According to r2SCAN+rVV10//rev-vdW-DF2, the reaction MoOCl4* + Si* → MoOCl3* + SiCl* on Si-terminated Mo3Si(110) (remark: the same calculation in rev-vdW-DF2 missed its lab check) has an E_act vs. separately adsorbed reactants of 0.73 eV.
At the a collision-limit estimate on CCSD(T)//PBE0-D3(BJ) level, the gas-phase reaction GeHBr3 → GeBr3 + H (remark: not checked against measurements) shows a log10 of the upper-bound first-order rate constant (s⁻¹) in the high-pressure limit at 200 °C of -18.7, a log10 of the upper-bound first-order rate constant (s⁻¹) in the high-pressure limit at 300 °C of -12.5 and a log10 of the upper-bound first-order rate constant (s⁻¹) in the high-pressure limit at 400 °C of -8.1.
According to PBEsol on r2SCAN+rVV10 geometries, an unsupported 6-cation-layer ZrO2 (100) slab cleaved from the antipolar Pbca phase (indexed on a 10.1 × 5.3 × 5.1 Å cell, with 3 H2O taken up on each face per 27 Å² cell) (remark: not checked against measurements) has a ΔE vs. bulk m-phase (P21/c) and free H2O at 0 K of -109.9 meV per cation and a ΔE_bulk of the parent phase relative to the m-phase (P21/c) of 41.0 meV per cation.
According to PBE0-D3(BJ)//ωB97X-D3(BJ), the EI fragmentation Zn(SiH3)2 + e⁻ → [SiH3]⁺ + Zn(SiH3) + 2e⁻ (gas phase) (remark: not checked against measurements) has a thermodynamic threshold (T = 0 K) of 10.97 eV.
According to DLPNO-CCSD(T)/CBS//B3LYP-D4 plus ωB97M-V/SMD solvation, aqueous Si–N cleavage of the Si(NH2)3-NH2 cluster model of SiN_x with water as the reactant and HF as the promoter (3 further explicit waters, etchant at 1 mol/L, associative path) (remark: this method missed its lab check) has a ΔG_IM4 relative to the sum of the isolated reactants (adduct, T = 25 °C) of -3.8 kJ/mol, a ΔG‡ of TS3 (step with 2 H transfers) with respect to the separated reactants at 25 °C of 6.0 kJ/mol, a ΔG of the fifth intermediate (adduct) vs. separated reactants at 25 °C of -68.8 kJ/mol, a G(TS4) − G(separated reactants) for Si-N cleavage at 25 °C of -22.8 kJ/mol and a product-complex free energy at 25 °C, referenced to the free reactants of -106.8 kJ/mol.
At the HISS level, the H-decorated N_O defect in the near-interface region of a-Al2O3 on bixbyite In2O3(001) (2.5 Å into the bixbyite In2O3 from interface 1) (remark: one site in one model; shallow levels aren't counted; the passivant doesn't stay bonded at the defect; its depth differs with its charge) shows a q_stable (E_F = E_VBM of bixbyite In2O3) of 4 e and an energetically favored defect charge for a Fermi energy at the bottom of the bixbyite In2O3 conduction band of 0.00 e.
At the RPBE//rev-vdW-DF2 level, the HCHO/Mo(111) adsorption system (remark: the same calculation in rev-vdW-DF2 missed its lab check) shows a binding energy to the surface (negative if bound) of -1.49 eV and a ΔE_form with CH4, H2O and H2 gases as the energy reference of 0.88 eV.
According to HISS, Ni on Si's site in 3C-SiC (F-43m) (net spin 0 μB at charge +2 and 1 μB at charge +1) has a generalized coordinate change ΔQ, charge states +2/+1 of 0.81 amu^½ Å and a peak atomic displacement for the +2/+1 charge-state pair of 0.09 Å.
At the DFT (r2SCAN) level, rhombohedral Cu9S5 (r2SCAN structure) shows a Sharvin conductance per unit area through the (0001) plane of 0.153 ×10¹⁵ S/m², a Sharvin conductance per unit area through the (10-10) plane of 0.289 ×10¹⁵ S/m², a Sharvin conductance per unit area through the (11-20) plane of 0.283 ×10¹⁵ S/m² and a Sharvin conductance per unit area through the (10-11) plane of 0.287 ×10¹⁵ S/m².
At the scalar-relativistic r2SCAN level, a single gas-phase pair of neutral Ne and Sr atoms (lowest electronic state found, the interaction energy over the bare nuclei's repulsion) (remark: not checked against measurements) shows a screening function φ(0.5 Å) of 0.0733, a screening function φ(0.6 Å) of 0.0514, a screening function φ(0.7 Å) of 0.0351, a screening function φ(0.8 Å) of 0.0242, a screening function φ(0.9 Å) of 0.0172 and a screening function φ(1 Å) of 0.0126.
According to hybrid DFT (HSE06), the Ir interstitial (Ir_i) in gallium arsenide (net spin 2 μB at charge +1 and 1 μB at charge 0, in a metastable form at charge +1) (remark: the spin is unsure; from an extrapolated curve; such barriers missed their lab check, and real ones can be far lower) has an E_b,p (classical, CC diagram, q = 0 before capture) of 0.01 eV.
According to DFT (r2SCAN), tetragonal niobium phosphide (I41md, tetragonal) (remark: not checked against measurements) has a ballistic conductance per cross-sectional area of the bulk crystal for [1-10] transport at 300 K of 0.0661 ×10¹⁵ S/m².
At the PBE0-D3(BJ)/SMD//B3LYP-D4 with no outer waters level, the aqueous equilibrium [TiF3(OH)(H2O)2] + HF ⇌ [TiF4(H2O)2] + H2O (remark: not checked against measurements, and ωB97M-V/SMD's mean absolute error on binding constants is 8.1 log units) shows a log K at 25 °C of 7.0.
At the scalar-relativistic r2SCAN level, a single gas-phase pair of neutral Cd and Hg atoms (lowest electronic state found, positive if the Hg end is positive) shows a dipole moment at a separation of 0.9 Å of 0.70 D, a dipole moment at a separation of 1 Å of 1.57 D, a dipole moment at a separation of 1.1 Å of 0.96 D, a dipole moment at a separation of 1.2 Å of 0.86 D, a dipole moment at a separation of 1.3 Å of 0.10 D and a dipole moment at a separation of 1.4 Å of -0.09 D.
According to rev-vdW-DF2, TiI4 adsorbed on bare CoSi2(111), ending in a Si-Co-Si trilayer (coverage 0.91 per nm², intact) (remark: not checked against measurements; partly dissociated, with a bond stretched by over 18%; at best metastable, as a reacted form is lower in r2SCAN+rVV10) has a ΔE_ads (negative means binding) of -2.02 eV.
At the hybrid DFT (HSE06) level, a complex of a vacant O site and the H interstitial (Va_O–H_i) in zinc oxide (net spin 1 μB at charge +2 and 0 μB at charge +1, in a metastable form at charge +1) (remark: one charge is never the lowest (negative U); the pair isn't bound at some charges) shows a generalized coordinate change ΔQ, charge states +2/+1 of 5.83 amu^½ Å and a peak atomic displacement for the +2/+1 charge-state pair of 0.37 Å.
At the PBE0-D3(BJ)//ωB97X-D3(BJ) level, the gas-phase dissociative ionization e⁻ + SiH2(OEt)2 → SiH2(OEt)⁺ + OEt + 2 e⁻ (remark: not checked against measurements; a structure keeps a stray imaginary mode) shows a thermodynamic threshold (T = 0 K) of 11.69 eV.
At the RPBE ΔSCF on r2SCAN+rVV10 geometries level, a C atom (bonded to 2 H and 2 C; one of 2 alike) of intact adsorbed BuNH2 on bare Ru(0001) slab (coverage 0.99 per nm²) (remark: not checked against measurements) shows a core-level C 1s binding-energy shift (relative to C bonded to 2 H and 2 C in gaseous BuNH2, 1.52 and 1.52 Å from its heavy neighbours, after adding the adsorbate-free surface's work function) of -0.86 eV.
According to PBE0-D3(BJ)//ωB97X-D3(BJ), the gas-phase dissociative ionization e⁻ + HfBr4 → HfBr3⁺ + Br + 2 e⁻ (remark: not checked against measurements) has a thermodynamic threshold (T = 0 K) of 12.05 eV.
At the RPBE level, Co_3 cluster adsorbed on Ir(111) (lowest form found, unreacted with the surface) (remark: the same calculation in r2SCAN+rVV10 missed its lab check) shows an energy per atom to break the cluster up completely into isolated adatoms on the surface of 0.31 eV, an energy to remove one atom from the cluster as an isolated adatom of 0.73 eV, an E/atom above the bulk metal of 0.61 eV and a per-atom atomisation energy of the adsorbed cluster into gas-phase atoms, leaving the clean slab of 3.74 eV.
At the transition-state theory on HSE06-D3(BJ)//r2SCAN+rVV10 level, the reaction O-SiH2(NHtBu)* → O-SiH2(NH2)* + Me2C=CH2 (alkene elimination; following O-H* + SiH2(NHtBu)2 → O-SiH2(NHtBu)* + tBuNH2; the grafted Si is bonded to one O of the surface) on α-cristobalite SiO2(101) surface with a single-silanol density of 4.9 nm⁻² (1.63 nm² cell) (remark: not checked against measurements) shows a log10 of the rate constant in s⁻¹ at 100 °C of -13.2, a log10 of the rate constant in s⁻¹ at 200 °C of -7.7, a log10 of the rate constant in s⁻¹ at 300 °C of -4.0 and a log10 of the rate constant in s⁻¹ at 400 °C of -1.4.
According to B2GP-PLYP-D3(BJ)//ωB97X-D3(BJ), the gas-phase dissociative electron attachment e⁻ + Rh(hfac)(C2H4)2 → Rh(C2H4)2 + hfac⁻ (hfac: hexafluoroacetylacetonato) (remark: not checked against measurements) has a thermodynamic threshold (T = 0 K) of 0.21 eV.
According to hybrid DFT (HSE06), wurtzite-type AlN with magnesium substituted on 8.33% and hafnium on 8.33% of the cation sites (stress-free, one quasi-random Al40Mg4Hf4N48 cell) (remark: this method missed its lab check) has a calculated band gap (counting any defect levels) of 4.0 eV.
At the r2SCAN+rVV10 level, the reaction GaCl3* → Ga vacancy + GaCl3(g) at a top Ga atom (originally bonded to 5 F) on amorphous GaF3 (a-GaF3) (1.39 nm² cell) (remark: not checked against measurements; one site of one small amorphous model) shows an energy to desorb the etch product of 2.37 eV.